Q: What does DLPNO-CCSD(T)/CBS//B3LYP-D4 plus ωB97M-V/SMD solvation with no outer waters give for the reaction [Au(H<sub>2</sub>O)<sub>2</sub>]⁺ + C<sub>3</sub>H<sub>3</sub>N<sub>2</sub>⁻ ⇌ [Au(C<sub>3</sub>H<sub>4</sub>N<sub>2</sub>)(OH)] + H<sub>2</sub>O in water (ligand, in any protonation state: imidazole) (remark: the same calculation in ωB97M-V/SMD missed its lab check; the method's mean absolute error on like measurements is 9.5 log units)?
A: The log K for binding at 25 °C is 29.6.

Q: What does ωB97M-V/SMD//B3LYP-D4 with 12 explicit outer waters plus a DLPNO-CCSD(T) correction found without them give for the aqueous equilibrium [Zr(H2O)8]⁴⁺ + Cl⁻ ⇌ [ZrCl(H2O)7]³⁺ + H2O (remark: the same calculation in ωB97M-V/SMD missed its lab check; the method's mean absolute error on like measurements is 2.3 log units)?
A: The log K for binding at 25 °C is 3.9.

Q: What does r2SCAN-D4/SMD//B3LYP-D4 with no outer waters give for the formation of [Ga(C<sub>3</sub>H<sub>2</sub>O<sub>4</sub>)(H<sub>2</sub>O)<sub>4</sub>]⁺ from [Ga(H<sub>2</sub>O)<sub>6</sub>]³⁺ and C<sub>3</sub>H<sub>2</sub>O<sub>4</sub>²⁻ in aqueous solution with release of 2 H<sub>2</sub>O (ligand, in any protonation state: malonate) (remark: the same calculation in ωB97M-V/SMD missed its lab check; the method's mean absolute error on like measurements is 8.8 log units)?
A: The log K for binding at 25 °C is 25.1.

Task: estimate the ωB97M-V/SMD//B3LYP-D4 with no outer waters result for the aqueous equilibrium [Ga(H2O)6]³⁺ + C6H5O7³⁻ ⇌ [Ga(C6H5O7)(H2O)3] + 3 H2O (ligand, in any protonation state: citrate) (remark: this method missed its lab check; the method's mean absolute error on like measurements is 8.1 log units).
Answer: log K for binding at 25 °C 36.2 and standard reaction free energy ΔG° at 25 °C -206.8 kJ/mol

Task: estimate the ωB97M-V/C-PCM//B3LYP-D4 with no outer waters result for the aqueous equilibrium [Ag(H2O)5]⁺ + NH2OH ⇌ [Ag(NH2OH)(H2O)3]⁺ + 2 H2O (ligand, in any protonation state: hydroxylamine) (remark: the same calculation in ωB97M-V/SMD missed its lab check; a structure keeps a stray imaginary mode).
Answer: log K for binding at 25 °C 3.7

Q: What does PBE0-D3(BJ)/SMD//B3LYP-D4 with no outer waters give for the aqueous-phase complex formation step [FeF<sub>2</sub>(H<sub>2</sub>O)<sub>4</sub>]⁺ + F⁻ ⇄ [FeF<sub>3</sub>(H<sub>2</sub>O)<sub>3</sub>] + H<sub>2</sub>O (remark: the same calculation in ωB97M-V/SMD missed its lab check; the method's mean absolute error on like measurements is 8.8 log units)?
A: The log K for binding at 25 °C is 18.1.

Q: What does PBE0-D3(BJ)/SMD//B3LYP-D4 with 12 explicit outer waters give for the formation of [In(NO<sub>3</sub>)<sub>2</sub>(H<sub>2</sub>O)<sub>4</sub>]⁺ from [In(NO<sub>3</sub>)(H<sub>2</sub>O)<sub>5</sub>]²⁺ and NO<sub>3</sub>⁻ with release of H<sub>2</sub>O in aqueous solution (ligand, in any protonation state: nitrate) (remark: the same calculation in ωB97M-V/SMD missed its lab check; the method's mean absolute error on like measurements is 2.2 log units)?
A: The log K for binding at 25 °C is 1.6.

Q: What does ωB97M-V/C-PCM//B3LYP-D4 with no outer waters give for the reaction [Fe(H<sub>2</sub>O)<sub>6</sub>]³⁺ + Br⁻ ⇌ [FeBr(H<sub>2</sub>O)<sub>5</sub>]²⁺ + H<sub>2</sub>O in aqueous solution (remark: the same calculation in ωB97M-V/SMD missed its lab check)?
A: The log K for binding at 25 °C is 13.0.